GW (G0W0@HSE06) predicts that ordered Mg0.75Zn0.25Se0.75Te0.25 [Pm] (same cell size and shape as Cd3ZnSe3Te) has a theoretical band gap of 3.31 eV.